* a free-standing (101) film of 8 cation layers cut from non-polar orthorhombic (Pbcn) Hf0.5Zr0.5O2, indexed on a 4.9 × 5.7 × 5.2 Å cell, Hf and Zr in alternate planes, bare: r2SCAN+rVV10 (remark: not checked against measurements) bulk energy difference ΔE, parent phase minus monoclinic (P21/c) phase 131.9 meV per cation
* free-standing (110) slab of tetragonal (P42/nmc) ZrO₂ with 7 cation layers, hkl relative to a 3.6 Å × 3.6 Å × 5.2 Å cell, unpassivated: HSE06 on r2SCAN+rVV10 geometries (remark: not checked against measurements) bulk energy difference ΔE, parent phase minus monoclinic (P21/c) phase 95.3 meV per cation
* a free-standing (110) film of 6 cation layers cut from tetragonal (P42/nmc) HfO2, indexed on a 3.6 × 3.6 × 5.2 Å cell, with 2 HCl taken up on each face per 26 Å² cell: LDA on r2SCAN+rVV10 geometries (remark: not checked against measurements) bulk energy difference ΔE, parent phase minus monoclinic (P21/c) phase 114.6 meV per cation